Simulation summary

crystal & space group & system & theory & remark & result \\
\hline
(11-20)-oriented Ni$_2$PtGa$_3$ surface & P6/mmm & NSP calculation & DFT-r2SCAN & - & surface energy σ 1.60 J/m² \\
Cu2Ge3O8 & C2/m & - & r2SCAN+U+rVV10 & - & mass per unit volume 5.93 g cm⁻³; energy above the lowest-energy combination of other phases 69 meV per atom \\
Mg$_7$Zn$_5$O$_{12}$ & P4/mmm & - & HSE06 with spin-orbit coupling where it matters, over all directions & - & electron effective mass 0.31 m_e \\
Ca$_2$PbF$_6$ & I4/mmm & - & r2SCAN+rVV10 & - & elongation of the equilibrium crystal shape 1; flatness of the equilibrium crystal shape 1.16; proportion of the equilibrium particle surface occupied by the dominant facet type 89 %; area-averaged γ of the equilibrium crystal shape (ECS) 0.48 J/m²; nanoparticle formation energy (size 5 nm) -3.641 eV atom⁻¹; equilibrium crystal shape (ECS) sphericity Ψ 0.88 \\
Zr$_4$Fe$_3$RuGe$_4$ & P-42m & - & DFT-r2SCAN & - & net magnetization 0.67 μB per atom \\
ordered Nd$_2$Te$_{0.5}$Se$_{2.5}$ & I-4 & - & DFT-r2SCAN & - & area-averaged γ of the equilibrium crystal shape (ECS) 0.61 J/m²; flatness of the equilibrium crystal shape 1.12; elongation of the equilibrium crystal shape 1; equilibrium crystal shape (ECS) sphericity Ψ 0.95; nanoparticle formation energy (size 5 nm) -1.974 eV atom⁻¹ \\
MgBeSe$_2$ & I-42d & arsenic replacing selenium (AsSe) & the study of a defect (r2SCAN, along one configuration coordinate) & - & room-temperature spectral width of the acceptor emission 0.39 eV; defect Huang-Rhys factor S 10.1 \\
La$_3$InHf$_5$Se$_3$S$_{10}$ & Fmm2 & - & DFT-r2SCAN & - & atomic volume 24.3 Å³ per atom \\
CuPd2Te2 & C2 & (22-1) surface & DFT-r2SCAN & - & surface energy σ 0.49 J/m² \\
ZrTc4Ge2 & P42/mnm & - & DFT-r2SCAN & - & energy above the lowest-energy combination of other phases 20 meV per atom; DOS at E$_F$ 0.53 per eV per atom \\
(0001)-oriented Nb$_3$C$_2$As surface & P6$_3$/mmc & - & DFT-r2SCAN & on (0001), with the saddle 0.53 eV below the gas & r2SCAN activation energy for H$_2$O dissociation from the gas phase 0.00 eV \\
Nb$_7$V$_8$SiO$_{32}$ & P1 & - & r2SCAN+U & - & mass per unit volume 5.26 g cm⁻³; energy above the lowest-energy combination of other phases 60 meV per atom \\
(112)-oriented LaNi$_2$SbP surface & P4/nmm & NSP calculation & DFT-r2SCAN & - & WF 3.94 eV \\
Zn$_2$GaTaN$_4$ & Pbca & vacant nitrogen site (VN) & r2SCAN, against HSE06's band edges & - & donor energy level below the bottom of the conduction band 0.91 eV; acceptor charge transition level referenced to the VBM 3.05 eV; min(E$_T$ − E$_V$, E$_C$ − E$_T$) for the deepest defect level 0.91 eV \\
Sr$_5$Si$_2$N$_6$ & C2/m & - & DFT-r2SCAN & - & net magnetization 0.00 μB per atom \\
Ti$_{25}$Pd$_{27}$Sn$_{26}$ & R3 & - & DFT-r2SCAN & - & net magnetization 0.00 μB per atom \\